DFT results

Fe$_2$Co$_5$Si (Pbam) was studied in r2SCAN, where its N(E) within ~0.4 eV of E$_F$ equals 0.587 states/eV per atom, its degree of spin polarisation around E$_F$ equals -40.98 % and its largest atomic spin magnetic moment equals 2.997 μB.
Within optB88-vdW, P incorporated on the S sublattice (PS) in Rb$_2$CoS$_2$ (Ibam) (25% P substitution) (remark: not the ground state) is found to have a N(E) within ~0.4 eV of E$_F$ of 0.559 states/eV per atom, a degree of spin polarisation around E$_F$ of -4.09 %, a M$_{tot}$ per cell of 2.956 μB and a largest atomic spin magnetic moment of 1.028 μB.
Within SOGGA, Pb incorporated on the Ti sublattice (PbTi) in ScHf$_2$Zr$_4$Ti (P4/mmm) (site fraction 1/4) is found to have a N(E) within ~0.4 eV of E$_F$ of 1.384 states/eV per atom.
Hf5Ga (Cmmm) was studied in mBEEF, where its N(E) within ~0.4 eV of E$_F$ equals 0.994 states/eV per atom.
Hf incorporated on the Ti sublattice (HfTi) (6-fold site) in Ti$_5$CuSb$_2$ (I4/mcm) (5% Hf substitution) was studied in r²SCAN+SOC, where its N(E) within ~0.4 eV of E$_F$ equals 1.059 states/eV per atom.
MgZrSb2 (P-3m1) was studied in LDA, where its N(E) within ~0.4 eV of E$_F$ equals 0.357 states/eV per atom.
Mo$_4$As$_3$P (Pm) was studied in vdW-DF2, where its N(E) within ~0.4 eV of E$_F$ equals 0.659 states/eV per atom.
Within HSE06, a neutral Nb-on-Ru antisite in Ta2NbWRu2 (Cmmm) (24-atom cell) is found to have a N(E) within ~0.4 eV of E$_F$ of 0.291 states/eV per atom.
Sc$_3$Si$_2$ (P4/mbm) was studied in HSE06, where its N(E) within ~0.4 eV of E$_F$ equals 0.605 states/eV per atom.
Cd incorporated on the Ag sublattice (CdAg) in Ba$_4$AgIn (P4/mmm) (site fraction 1/4) was studied in PBEsol, where its N(E) within ~0.4 eV of E$_F$ equals 1.007 states/eV per atom.
Within optB88-vdW, Nb incorporated on the W sublattice (NbW) in WTi$_2$O$_6$ (C222) (site fraction 1/4) is found to have a N(E) within ~0.4 eV of E$_F$ of 0.505 states/eV per atom, a degree of spin polarisation around E$_F$ of 5.54 %, a M$_{tot}$ per cell of 3.649 μB and a largest atomic spin magnetic moment of 0.534 μB.
Within HSE06, Hg incorporated on the Zn sublattice (HgZn) (6-fold site) in TaZn$_2$ (P6$_3$/mmc) (site fraction 1/24) is found to have a N(E) within ~0.4 eV of E$_F$ of 0.420 states/eV per atom.